## ordered CdSe0.5S0.5 (space group No. 156)
r²SCAN + SOC results
r2SCAN gap with the coupling: 1.15 eV

## YRh4B (space group No. 191)
DFT (r2SCAN) results
mean Bader charge (Y): 1.83 e
mean Bader charge (Rh): -0.46 e
mean Bader charge (B): 0.02 e

## SrIrSb (space group No. 62)
DFT (r2SCAN) results
states at the Fermi level per eV per atom of its element (Sr 4d): 0.33
states at the Fermi level per eV per atom of its element (Ir 5d): 0.64
states at the Fermi level per eV per atom of its element (Sb 5s): 0.040
states at the Fermi level per eV per atom of its element (Sb 5p): 0.43

## Sr2Cu6Zn3 (space group No. 167)
DFT (r2SCAN) results
interband ε2 (0.5 eV): 79
interband ε2 (0.75 eV): 42
interband ε2 (1 eV): 27
interband ε2 (1.25 eV): 20
interband ε2 (1.5 eV): 21
interband ε2 (2 eV): 15

## CuAuGe (space group No. 129)
DFT (r2SCAN) results
shear modulus: 17.4 GPa
Young's modulus: 49.6 GPa
Poisson ratio: 0.43
density: 11.6 g/cm³
hydrostatic bulk modulus: 111 GPa
universal anisotropy index: 1.5

## La2NiAu3Al4 (space group P-4m2)
DFT (r2SCAN) results
quadrupole coupling size (Ni): 1.92 MHz
highest NQR line (Ni): 0.962 MHz

## SrZn2Ti2O7 (space group Imm2)
r²SCAN shifted to the HSE06 gap results
refractive index at 589 nm (along a): 2.15
refractive index at 589 nm (along b): 2.06
refractive index at 589 nm (along c): 2.05

## AcAgCl4 (space group No. 12)
r²SCAN+rVV10 results
mean Bader basin volume (Ag): 20.7 Å³
mean Bader basin volume (Ac): 23.7 Å³
mean Bader basin volume (Cl): 29.1 Å³